When the reaction Ni(Me-amd)2* → Ni(Me-amd)* + Me-amd* on Ni/Si-terminated NiSi(111) precovered with 2.6 Si per nm² (1.54 nm² cell, Me-amd: N,N'-dimethylacetamidinate) is calculated with r2SCAN+rVV10//rev-vdW-DF2 (remark: the same calculation in rev-vdW-DF2 missed its lab check on clean surfaces' barriers), the energy of the transition state relative to the gas-phase reactant is -4.43 eV and the energy of the transition state less that on the clean surface, both relative to the gas is 0.65 eV.
We ran HSE on Hg on Si's site in zinc-blende SiGe [F-43m] (an ordered alloy, charge +1, spin 3/2, about Td symmetry, nucleus: Hg with 4 Ge at 2.59 to 2.60 Å, part of the defect and with the most spin) (remark: the ground state is unsure; probably depends on the cell's size; sensitive to the k-mesh; the isotropic part lacks core polarization) and found that its principal ¹⁹⁹Hg hyperfine value (smallest in size) is -484 MHz, its principal ¹⁹⁹Hg hyperfine value (middle in size) is -484 MHz and its principal ¹⁹⁹Hg hyperfine value (largest in size) is -484 MHz.
We ran HSE on a pair made of copper at an interstitial site and nitrogen at the oxygen position in monoclinic hafnium dioxide [#14] (charge -1, spin 1/2, on the O site with 4 Hf at a mean 2.20 Å, about C1 symmetry, nucleus: Hf with 7 O at 2.03 to 2.29 Å, 4.3 Å from the atom with the most spin) (remark: this charge is never the stable one) and found that its net spin on the atom (in its Voronoi cell) is 0.016 electrons, its net s spin on the atom (in its PAW sphere) is 0.001 electrons, its net p spin on the atom (in its PAW sphere) is 0.001 electrons and its net d spin on the atom (in its PAW sphere) is 0.015 electrons.
We ran B2GP-PLYP-D3(BJ)//ωB97X-D3(BJ) on the gas-phase dissociative electron attachment e⁻ + Y(iPr)Cl2 → Y(iPr)Cl + Cl⁻ (remark: not checked against measurements) and found that its thermochemical threshold energy at 0 K is 1.87 eV.
When F on O's site next to Zr on Si's site in α-quartz SiO2 [P3221] (charge 0, spin 1/2, about C1 symmetry, nucleus: Si with 3 O at 1.61 to 1.62 Å and 1 F at 1.69 Å, 3.01 Å from the atom with the most spin) is calculated with PBEsol on HSE06 geometries (remark: this charge is never the stable one), the net spin on the atom (in its Voronoi cell) is 0.171 electrons.
We ran PBE0-D3(BJ)//ωB97X-D3(BJ) on the gas-phase dissociative ionization e⁻ + NbCl4(NEtMe) → NbCl4⁺ + NEtMe + 2 e⁻ (remark: not checked against measurements) and found that its thermochemical threshold energy at 0 K is 10.19 eV.
When Re single atom on defective free-standing 1H-WS2 monolayer with a four-atom vacancy (1 W + 3 neighbouring S) cut from the upper side is calculated with r2SCAN+rVV10 (remark: not checked against measurements; the atom falls into the opening, which then holds it; leaving the opening costs more), the barrier to pass through the sheet from where it lands (from above) is 0.00 eV and the barrier to pass through the sheet from where it lands (from below) is 0.00 eV.
When initially bare amorphous Al2O3, after replacing 5.4 O per nm² by 2 F each (1.11 nm² cell) is calculated with r2SCAN+rVV10 (remark: a rebuilt layer, which a real surface needn't reach; from a provisional projection; one patch of a glass that a learned potential made; the slab may be too thin), the mean ICOHP of the intact back bonds to O before the modification (lifted surface Al bonded to 2 F of the added atoms) is -6.30 eV and the mean ICOHP of the intact back bonds to O after the modification (lifted surface Al bonded to 2 F of the added atoms) is -5.65 eV.
We ran r2SCAN+rVV10 on the band of the bend of SiH bonded to three Si (8 modes per cell) at the reacting site after the step Si-H* + MoOCl4 → Si-MoOCl3* + HCl on Si(100)-(2×1), with one H on each dimer atom (1.2 nm² cell) (remark: not checked against measurements; the product may have lower forms) and found that its infrared intensity (per cell, field normal to the surface) is 0.5 km/mol.
We ran LDA on r2SCAN+rVV10 geometries on the Mo(110)/w-Al0.67Sc0.33N(0001)/Mo(110) capacitor in short circuit (8 cation planes thick, ordered alloy with zigzag chains of the rarer cation, bcc Mo strained to fit the film, abrupt single-domain model, with 1/3 N removed and 1/3 O added for each outermost cation at its top interface, at the top electrode) (remark: the same calculation in r2SCAN+rVV10 missed its lab check; includes any change in the interface's bonding) and found that its change in the electron barrier on polarization switching (pointing away from the electrode minus toward it) is 0.20 eV.
When a shorted capacitor of polar (Pca21) Hf0.5Zr0.5O2 (001) between O-ended RuO2(100) electrodes (8 cation planes thick, ordered alloy, rutile RuO2 strained to fit the film, abrupt single-domain model, polarization counted from cubic fluorite, with 1/2 O added for each outermost cation at its top interface, polarized away from the top interface) is calculated with LDA on r2SCAN+rVV10 geometries (remark: not checked against measurements; sensitive to spin; the film became distorted at an interface; sensitive to spin in the reference capacitor; the reference film became distorted at an interface), the shift of the top interface's electron barrier from the stoichiometric interface's is 0.38 eV.
When a C atom (in C4H12InN2; bonded to 3 H and N; C-N 1.44 Å; one of 2 alike) of the adsorbed product of the step O-H* + In(NMe2)3 → O-In(NMe2)2* + HNMe2 on hydroxylated wurtzite ZnO(0001) with a bridging OH density of 5.6 × 10¹⁴ cm⁻² (coverage 0.92 per nm²) is calculated with r2SCAN+rVV10 (remark: the slab has an unscreened polarization field; the product may have lower forms), the shortest bond length C-H is 1.09 Å, the longest bond length C-H is 1.11 Å and the height above the adsorbate-free surface's top heavy atom is 4.0 Å.
We ran RPBE//rev-vdW-DF2 on metal–ligand bond cleavage on Ir(100) (Ir(cyclo[C(CH2)CHCHCHCH])(chd)* → Ir(chd)* + cyclo[C(CH2)CHCHCHCH]*) (chd: 1,3-cyclohexadiene) (remark: this method puts whole depositions too far uphill; an adsorbate's ring lies on the surface, and has nearly left its metal) and found that its reaction energy (each species adsorbed separately) is -0.80 eV.
We ran HSE on an interfacial O-vacancy–NH complex at the amorphous SiO2/β-Ga2O3(-201) interface (1.0 Å into the β-Ga2O3 from interface 1) (remark: one site in one model; shallow levels aren't counted; the passivant doesn't stay bonded at the defect) and found that its stable charge with the Fermi level at the VBM of β-Ga2O3 is 1 e and its stable charge with the Fermi level at the CBM of β-Ga2O3 is 0.00 e.
We ran r2SCAN with a full core hole on an O atom (neighbours Ga at 1.83 Å (which has 4 O), Ga at 1.87 Å (4 O), Zn at 2.06 Å (4 O)) in amorphous InGaZnO4 of low density (4.75 g/cm³) (defect-free, quenched sample 5, 1 eV broadening, energy scale calibrated to ZnO's measured peak) (remark: not checked against measurements; a learned potential made the glass) and found that its peak cross-section of the O K-edge absorption (1st of 3 peaks) is 1.29 Mb, its peak cross-section of the O K-edge absorption (2nd of 3 peaks) is 0.85 Mb and its peak cross-section of the O K-edge absorption (3rd of 3 peaks) is 0.62 Mb.
When a pair made of a substitutional silicon atom and a substitutional magnesium atom in cubic diamond (carbon) (charge +1, spin 1/2, about Cs symmetry, nucleus: C with 3 C at 1.47 to 1.62 Å and 1 Mg at 1.85 Å, with the most spin) is calculated with PBEsol on HSE06 geometries (remark: probably depends on the cell's size), the isotropic ¹³C hyperfine coupling a is 24.9 MHz, the axial ¹³C hyperfine coupling b (A∥ = a + 2b) is 20.7 MHz and the net spin on the atom (in its Voronoi cell) is 0.173 electrons.
When gaseous CoF3 (name: cobalt trifluoride) is calculated with G0W0@ωB97X-D3(BJ)//ωB97X-D3(BJ) (remark: not checked against measurements), the binding energy of occupied level 13 (counted from the highest, with levels of like energy grouped) is 18.9 eV, the binding energy of occupied level 14 (counted from the highest, with levels of like energy grouped) is 19.6 eV, the binding energy of occupied level 15 (counted from the highest, with levels of like energy grouped) is 36.2 eV and the binding energy of occupied level 16 (counted from the highest, with levels of like energy grouped) is 37.1 eV.
When a polar o-phase (Pca21) ZrO2 (001) film with 6 layers of metal ions and vacuum on both sides (polar axis c, 1×2 cell, with 2 × (OH⁻ added on the positive face and H⁺ added on the negative face), doped with 1 Hf for Zr per 53 Å² cell, dopants in the outermost cation layer at the polarization's negative face) is calculated with r2SCAN on r2SCAN+rVV10 geometries (remark: not checked against measurements), the solution energy (taking up monoclinic HfO2 and giving off monoclinic ZrO2) is 0.045 eV per Hf.
We ran transition-state theory on rev-vdW-DF2//r2SCAN+rVV10 on the etch step (*Ge)3GeH + NF2(g) → (*Ge)3Ge• + NHF2(g) (NF2• taking H) on H-terminated Ge(111) (one H per surface Ge atom) (1.25 nm² cell) (remark: r2SCAN+rVV10 missed its lab check on barriers; semilocal DFT tends to lower or remove radicals' barriers) and found that its log10 of the rate of crossing the barrier in s⁻¹ (from the gas at 1 Torr, per free site, 25 °C) is 2.5, its log10 of the rate of crossing the barrier in s⁻¹ (from the gas at 1 Torr, per free site, 250 °C) is 2.6, its log10 of the rate of crossing the barrier in s⁻¹ (from the gas at 1 Torr, per free site, 600 °C) is 2.8 and its log10 of the rate constant of crossing the barrier in s⁻¹ (from the adsorbed state, 25 °C) is 10.9.
When the reaction Cd* + 2 F* + Si(CH3)3(OCH3)(g) → Cd vacancy + CdF(OCH3)(g) + SiF(CH3)3(g) at a top Cd atom (originally bonded to 7 F) on CdF2(111) facet (1.50 nm² cell) is calculated with r2SCAN+rVV10 (remark: this method missed its lab check on which materials etch), the overall reaction energy per atom removed is 4.63 eV.
When Hf0.25Zr0.75O2 (Pca2₁) doped with Ti at 3.12% of the cation sublattice (stress-free, one quasi-random Zr24Hf7TiO64 cell, uniform polarization reversal through the tetragonal structure) is calculated with r2SCAN+rVV10 (remark: not checked against measurements), the switching barrier is 46.0 meV per formula unit, the energy of the reversed state relative to the start, with the dopants left in place is 0.3 meV per formula unit and the spontaneous polarization (half the charge switched along c) is 53.3 μC/cm².
When a lone S ad-atom on Al(110) is calculated with transition-state theory on RPBE with r2SCAN+rVV10's prefactor (remark: the same calculation in r2SCAN+rVV10 missed its lab check on barriers), the rate per path of hopping in the second easiest direction (25 °C) is 140000 s⁻¹, the rate per path of hopping in the second easiest direction (100 °C) is 4.1e+06 s⁻¹, the rate per path of hopping in the second easiest direction (250 °C) is 1.9e+08 s⁻¹ and the rate per path of hopping in the second easiest direction (400 °C) is 1.6e+09 s⁻¹.
When C-substituted rutile TiO2 (1 C_Ti per 16-f.u. cell) (stress-free, space group Cm, the ideal rutile cell's axes a ≤ b, single domain at 0 K and fixed strain) is calculated with LDA (remark: the same calculation in r2SCAN+rVV10 missed its lab check; functionals disagree over twofold along one direction; the cell is polar, so this may be a frozen ferroelectric's response; undoped rutile TiO2 comes out much too soft), the lowest principal static permittivity is 96.7, the middle principal static permittivity is 106 and the highest principal static permittivity is 161.
When V2AlC [P63/mmc] (MAX-phase structure, in tension along [10-10], other stresses relaxed) is calculated with r²SCAN, the strain energy (at 1% tensile strain) is 1.1 meV/atom, the strain energy (at 2.5% tensile strain) is 6.9 meV/atom, the strain energy (at 5% tensile strain) is 26.4 meV/atom, the strain energy (at 7.5% tensile strain) is 56.4 meV/atom, the strain energy (at 10% tensile strain) is 94.6 meV/atom and the strain energy (at 12.5% tensile strain) is 138.5 meV/atom.
We ran HSE06+D3(BJ)//r2SCAN+rVV10 on a supported Zn_4 cluster on bare MgO(100) (unreacted with the surface) (remark: the same calculation in r2SCAN+rVV10 missed its lab check) and found that its energy of the heaped or upright form less the flat-lying form is -0.30 eV.
We ran r2SCAN on HSE06 geometries on a pair made of the nitrogen vacancy and carbon at the nitrogen position in boron nitride (BN) [#216] (charge -1, spin 1/2, about Cs symmetry, nucleus: B with 3 N at 1.53 to 1.64 Å, 2.62 Å from the atom with the most spin, mean of 2 alike) and found that its quadrupole coupling eQVzz/h of ¹¹B is -0.67 MHz and its net spin on the atom (in its Voronoi cell) is 0.168 electrons.
When the reaction Co(acac)2* → Co(CH3C(O)CHC(CH2)O)(acac)* + H* on Si-terminated CoSi2(111) precovered with 2.7 acac per nm² (1.49 nm² cell, acac: acetylacetonate) is calculated with rev-vdW-DF2 (remark: this method missed its lab check on clean surfaces' barriers; the barrier may be far too high, as the path may not begin at the reactant's lowest pose; the surface itself rearranges; the layer rearranges into a higher form than its reference, and a lower one may exist; the search may have missed a lower arrangement of the layer), the energy of the transition state relative to the gas-phase reactant is 1.02 eV.
We ran r2SCAN+rVV10 on a substrate-free film of 4 cation layers cut parallel to (110) from crystalline SnO2 of the α-PbO2 structure type (Pbcn) (indexed on a 4.7 × 5.7 × 5.2 Å cell, with 2 HF taken up on each face per 39 Å² cell) (remark: not checked against measurements) and found that its surface stress along the cell's 5.23 Å edge (positive if tensile) is -0.74 N/m, its surface stress perpendicular to the cell's 5.23 Å edge (positive if tensile) is 0.32 N/m and its magnitude of the shear surface stress along the cell's 5.23 Å edge is 0.00 N/m.
We ran HSE on the oxygen vacancy in rutile titania [#136] (net spin 0 μB at charge +2 and 1 μB at charge +1) (remark: depends on the cell's size; the host also self-traps holes; such barriers missed their lab check, and real ones can be far lower) and found that its classical capture barrier from the configuration-coordinate curves (hole capture at charge +1) is 1.52 eV.
We ran r2SCAN+rVV10//rev-vdW-DF2 on the reaction Ru(Me-amd)2(CO)2(g) + 1/2 CH3OH(g) → Ru(s) + 4 HCN(g) + 5/2 CO(g) + 4 CH4(g) (Me-amd: N,N'-dimethylacetamidinate) (remark: this method missed its lab check, putting depositions too far uphill) and found that its electronic reaction energy is 6.46 eV, its reaction free energy with each gas at 1 bar (200 °C) is -0.60 eV, its reaction free energy with each gas at 1 bar (300 °C) is -1.90 eV and its reaction free energy with each gas at 1 bar (400 °C) is -3.18 eV.
We ran r2SCAN+rVV10 on the etch step (*C)3Si• + BCl3(g) → (*C)3SiCl + BCl2(g) (the dangling bond taking Cl from BCl3) on (0001)-oriented 4H-SiC in which every outermost silicon atom carries one hydrogen atom (0.98 nm² cell) (remark: on the hexagonally stacked one of this polytype's two terraces) and found that its Si-Cl distance at the transition state (a bond that the reaction forms) is 2.31 Å, its Cl-B distance at the transition state (a bond that the reaction breaks) is 1.99 Å and its lower bound on the transition state's imaginary frequency is 230 cm-1.
When a pair made of silicon at the aluminum position and carbon at the nitrogen position in wurtzite aluminium nitride [#186] (charge +1, spin 1/2, about Cs symmetry, nucleus: Al with 3 N at 1.87 to 1.91 Å and 1 C at 1.99 Å, 1.99 Å from the atom with the most spin, mean of 2 alike) is calculated with r2SCAN on HSE06 geometries, the quadrupole coupling eQVzz/h of ²⁷Al is 3.82 MHz and the net spin on the atom (in its Voronoi cell) is 0.010 electrons.